AuAsS2 [P-1] by GW (G₀W₀@HSE06) → calculated Eg 1.3 eV